Computed values

Formula & Space group & System & Method & Remark & Result \\
\hline
IrCuMgGa intermetallic & #119 & - & PET-MAD-S 1.6 (machine-learned potential) & - & volume per atom 14 Å3/atom \\
InGaB$_{2}$As$_{4}$ & #1 & - & r2SCAN & - & calculated direct gap E$_{g}$,dir 0.436 eV \\
Be$_{3}$CdMg$_{3}$S$_{7}$ (beryllium cadmium magnesium sulfide) & #160 & - & PET-OMAD-S (machine-learned potential) & - & volume per atom 19 Å3/atom \\
HgZn$_{4}$SSe$_{4}$ & #160 & - & M05-2X & - & calculated direct gap E$_{g}$,dir 3.689 eV \\
Cr$_{2}$Ir$_{3}$Cu intermetallic & #123 & - & SevenNet-0 (machine-learned potential) & without LO-TO splitting & highest optical phonon frequency at Γ 245 cm-1 \\
HfRhGa & Pnma & - & PBEsol & - & DOS near E$_{F}$ (about ±0.4 eV) 0.526 states/eV per atom; Hill shear modulus 51.13 GPa; VRH Young's modulus 139.2 GPa; polycrystalline Poisson's ratio ν (Hill average) 0.361; v$_{L}$ (polycrystal) 4.445 km s⁻¹; polycrystalline shear wave velocity 2.071 km s⁻¹ \\
YAlB$_{2}$O$_{6}$ & #148 & - & HSE06 & - & CBM effective mass 1.39 m0 \\
CeLi$_{2}$In intermetallic & #123 & P4/mmm site ordering, fraction of unlike pairs = 33% & PET-OMat-S (machine-learned potential) & - & energy relative to the ordered Fm$\bar{3}$m structure 176.2 meV/atom \\
Ni$_{2}$AgS$_{4}$ (nickel silver sulfide) & #10 & P = 6 GPa & r2SCAN & - & DOS near E$_{F}$ (about ±0.4 eV) 0.351 states/eV per atom \\
YPdGa intermetallic & #189 & -2.4% biaxial strain parallel to (0001), zero out-of-plane strain & r2SCAN & doubtful & DOS near E$_{F}$ (about ±0.2 eV) 0.629 states/eV per atom; E(ε) − E(0) 17.72 meV/atom \\
MnPbSb$_{2}$O$_{8}$ & #65 & - & PBEsol+DMFT & - & calculated bandgap energy 0.0 eV \\
Mn$_{5}$CoNi intermetallic & #160 & -1% (0001) biaxial strain & PBEsol & - & calculated bandgap energy 0.0 eV \\
Pd$_{2}$Au$_{5}$AgHg intermetallic & #2 & P$\bar{1}$ site ordering, fraction of unlike pairs = 100% & r2SCAN & - & formation enthalpy -0.1 eV atom⁻¹ \\
Mg$_{4}$MnCd$_{3}$S$_{4}$Te$_{4}$ & #8 & - & PBEsol+SOC & - & magnetic moment 0.3 μB/atom \\
Ru$_{3}$PtNi$_{2}$ intermetallic & #156 & - & SevenNet-l3i5 (machine-learned potential) & without LO-TO splitting & highest optical phonon frequency at Γ 316 cm-1 \\
Mn$_{2}$IrRu$_{2}$PtAl$_{2}$ & #115 & - & PBEsol+SOC & - & DOS near E$_{F}$ (about ±0.2 eV) 0.657 states/eV per atom; maximum local spin moment 3.163 Bohr magnetons; max. abs. orbital moment on a single atom 0.063 Bohr magnetons \\
InNbF$_{8}$ (indium niobium fluoride) & #38 & - & r2SCAN+D3(BJ) & - & formation enthalpy -3.1 eV atom⁻¹ \\
FeCo$_{2}$Ge$_{4}$ (iron cobalt germanide) & #12 & - & PBEsol & - & cell length a 12.11 angstrom; unit cell dimension b 3.001 angstrom; c lattice constant 6.013 angstrom; theoretical density 7.761 g/cm3; mean nearest-neighbour distance 2.284 angstrom; lattice parameter β (conventional cell) 114.7 ° \\
CaIn$_{2}$CdCl$_{6}$ (calcium indium cadmium chloride) & #146 & - & AM05 & - & volume per atom 29 Å3/atom \\
InTe$_{2}$ (indium telluride) & #164 & - & MACE-MPA-0 (machine-learned potential) & - & volume per atom 31 Å3/atom \\
Sr$_{2}$PdPt$_{5}$Al$_{4}$ intermetallic & #65 & - & PET-OMat-S (machine-learned potential) & - & volume per atom 19 Å3/atom \\
RuCo$_{3}$Ag intermetallic & #160 & in the RuCo$_{3}$Cu lattice & PBEsol & - & DOS near E$_{F}$ (about ±0.2 eV) 1.081 states/eV per atom; spin polarization around the Fermi energy -30.56 %; maximum local spin moment 1.605 Bohr magnetons \\
W2MoO6 & P-31m & - & LDA & - & DOS near E$_{F}$ (about ±0.2 eV) 0.416 states/eV per atom \\
Ni$_{7}$AuIn$_{4}$ intermetallic & #187 & - & PBEsol & - & volume per atom 14 Å3/atom \\